compound; method; remark; Hirshfeld charge on the Pt in the product [e]
the gas-phase oxidative addition Pt(CH2CHCH2)2 + CH4 → PtH(CH2CHCH2)2(CH3); ωB97X-D3(BJ); a species has a lower, rearranged form; 0.44